DFT results

gas-phase dissociation FeCpMe(CO)2⁻ → FeMe(CO)2⁻ + Cp / ωB97M-V//ωB97X-D3(BJ) (remark: not checked against measurements; the double hybrid and the other functionals disagree; spin-contaminated) / dissociation energy at 0 K: 2.23 eV
gas-phase dissociation SbCl3(thf)⁺ → SbCl3 + THF⁺, thf: tetrahydrofuran / ωB97M-V//ωB97X-D3(BJ) (remark: not checked against measurements) / dissociation energy at 0 K: 0.61 eV
gas-phase dissociation TeMe(OSiMe3)⁺ → TeMe⁺ + OSiMe3 / ωB97M-V//ωB97X-D3(BJ) (remark: not checked against measurements) / dissociation energy at 0 K: 3.58 eV
gas-phase dissociation YCl3(PMe3)⁺ → YCl3⁺ + PMe3 / ωB97M-V//ωB97X-D3(BJ) (remark: not checked against measurements) / dissociation energy at 0 K: 3.39 eV
loss of CO⁺ from gaseous Cr(CO)5(N2)⁺ to leave neutral Cr(CO)4(N2) / ωB97M-V//ωB97X-D3(BJ) (remark: not checked against measurements; far from the other functionals) / dissociation energy at 0 K: 8.32 eV
gas-phase dissociation Pt(CO)3(py)⁺ → Pt(CO)3 + pyridine⁺, py: pyridine / ωB97M-V//ωB97X-D3(BJ) (remark: not checked against measurements) / dissociation energy at 0 K: 2.41 eV
the gas-phase dissociation SbMe2(NEt2)⁺ → SbMe2⁺ + NEt2 / ωB97M-V//ωB97X-D3(BJ) (remark: not checked against measurements) / dissociation energy at 0 K: 2.55 eV
gas-phase dissociation SeMe(OtBu)⁺ → Se(OtBu)⁺ + CH3 / ωB97M-V//ωB97X-D3(BJ) (remark: not checked against measurements) / dissociation energy at 0 K: 3.02 eV
gas-phase dissociation TeH(NHtBu)⁻ (in loosely held pieces) → TeH + NHtBu⁻ / ωB97M-V//ωB97X-D3(BJ) (remark: not checked against measurements) / dissociation energy at 0 K: 1.68 eV
gas-phase dissociation NbCl5(OMe2)⁻ → NbCl5⁻ + Me2O / ωB97M-V//ωB97X-D3(BJ) (remark: not checked against measurements) / dissociation energy at 0 K: 0.53 eV
the gas-phase dissociation Pt(OH)(dmap)⁻ → Pt(OH) + dmap⁻, dmap: 1-dimethylamino-2-propoxo / ωB97M-V//ωB97X-D3(BJ) (remark: not checked against measurements) / dissociation energy at 0 K: 3.36 eV
loss of C6H6⁺ from gaseous Cr(C6H6)(CO)2⁺ to leave neutral Cr(CO)2 / ωB97M-V//ωB97X-D3(BJ) (remark: not checked against measurements; spin-contaminated) / dissociation energy at 0 K: 5.24 eV
gas-phase dissociation Se(OH)(OtBu)⁻ → Se(OtBu) + OH⁻ / ωB97M-V//ωB97X-D3(BJ) (remark: not checked against measurements) / dissociation energy at 0 K: 1.82 eV
the gas-phase dissociation Si(NMe2)3(OH)⁺ → Si(NMe2)2(OH) + NMe2⁺ (rearranged) / ωB97M-V//ωB97X-D3(BJ) (remark: not checked against measurements) / dissociation energy at 0 K: 2.78 eV
gas-phase dissociation TiH(vinyl)3⁺ (rearranged) → TiH(vinyl)2 + C2H3⁺ / ωB97M-V//ωB97X-D3(BJ) (remark: not checked against measurements; unsure, as CCSD(T) disagrees) / dissociation energy at 0 K: 5.51 eV
gas-phase dissociation SnH2(NMe2)⁺ → SnH2 + NMe2⁺ (rearranged) / ωB97M-V//ωB97X-D3(BJ) (remark: not checked against measurements) / dissociation energy at 0 K: 0.66 eV
the gas-phase dissociation Cr(CO)5(CNMe)⁻ (in loosely held pieces) → Cr(CO)4(CNMe)⁻ + CO, CNMe: methyl isocyanide / ωB97M-V//ωB97X-D3(BJ) (remark: not checked against measurements; the double hybrid and the other functionals disagree) / dissociation energy at 0 K: 0.71 eV
the gas-phase dissociation BH(iPr)2⁺ → BH(iPr) + iPr⁺ / ωB97M-V//ωB97X-D3(BJ) (remark: not checked against measurements) / dissociation energy at 0 K: 2.39 eV
gas-phase dissociation La(NH2)(OEt)2⁺ → La(OEt)2 + NH2⁺ / ωB97M-V//ωB97X-D3(BJ) (remark: not checked against measurements) / dissociation energy at 0 K: 7.57 eV
the gas-phase dissociation Cr(CO)5(CNMe)⁺ → Cr(CO)4(CNMe)⁺ + CO, CNMe: methyl isocyanide / ωB97M-V//ωB97X-D3(BJ) (remark: not checked against measurements; far from the other functionals; the double hybrid and the other functionals disagree; a ground state's spin is unsure) / dissociation energy at 0 K: 1.22 eV
the gas-phase dissociation Y(OH)(OEt)2⁻ → Y(OH)(OEt)⁻ + OEt / ωB97M-V//ωB97X-D3(BJ) (remark: not checked against measurements; a structure keeps a stray imaginary mode) / dissociation energy at 0 K: 4.28 eV
gas-phase dissociation As(NEtMe)2(OH)⁻ → As(NEtMe)2 + OH⁻ / ωB97M-V//ωB97X-D3(BJ) (remark: not checked against measurements; the ion is at best metastable) / dissociation energy at 0 K: 1.30 eV
gas-phase dissociation Ti(NMe2)(OH)3⁺ → Ti(OH)3 + NMe2⁺ (rearranged) / ωB97M-V//ωB97X-D3(BJ) (remark: not checked against measurements) / dissociation energy at 0 K: 1.12 eV
gas-phase dissociation Pt(OH)(Me-amd)⁺ → Pt(OH)⁺ + Me-amd, Me-amd: N,N'-dimethylacetamidinato / ωB97M-V//ωB97X-D3(BJ) (remark: not checked against measurements) / dissociation energy at 0 K: 5.41 eV